{"formula": "RaPuF6", "sg": "R-3m", "xc": "HSE06", "theoretical band gap Eg [eV]": 3.97}
{"formula": "YNiIn", "sg": "Pnma", "xc": "r2SCAN", "theoretical band gap Eg [eV]": 0.00}
{"formula": "Pt3CrTe8", "sg": "C2/m", "xc": "HSE06", "theoretical band gap Eg [eV]": 0.00}
{"formula": "NaEuPO4", "sg": "Cmcm", "xc": "HSE06", "theoretical band gap Eg [eV]": 2.38}
{"formula": "BaAgAl3", "sg": "I4mm", "xc": "r2SCAN", "theoretical band gap Eg [eV]": 0.00}
{"formula": "TbHoSi2O7", "sg": "C2", "xc": "r2SCAN", "remark": "4f levels left out", "theoretical band gap Eg [eV]": 5.38}
{"formula": "Ag2F5", "sg": "P-1", "xc": "r2SCAN", "theoretical band gap Eg [eV]": 0.43}
{"formula": "MgAg2Zn9", "sg": "R-3m", "xc": "r2SCAN", "theoretical band gap Eg [eV]": 0.00}